Computed values

optB88-vdW//r²SCAN+rVV10 gives the reaction Ru(PhEt)(Et-chd) → Ru(PhEt)* + Et-chd* (Ru(PhEt)(Et-chd) = (1-ethyl-1,4-cyclohexadiene)(ethylbenzene)ruthenium) at a full inhibitor layer of aniline (bound by aniline → C6H6N* + ½ H2; 1.9 per nm²) on clean Ru(0001) surface (lateral cell area: 1.57 nm²) (remark: not checked against measurements; a spectator ligand has slipped on or left its metal; its electronic state is in doubt; the inhibitors move aside, over an unknown barrier) a ΔEr for forming the adsorbed products from the non-interacting reactants of -0.52 eV. optB88-vdW//r²SCAN+rVV10 gives the reaction Ru(EtCp)2 → C14H17Ru* + H* (by C-H scission; Ru(EtCp)2 = bis(ethylcyclopentadienyl)ruthenium) at a full inhibitor layer of acetylacetone (enol) (bound by Hacac → C5H7O2* + ½ H2; 3.3 per nm²), less one molecule per cell, on clean Mo(110) surface (lateral cell area: 1.54 nm²) (remark: not checked against measurements) a ΔEr for forming the adsorbed products from the non-interacting reactants of -0.44 eV.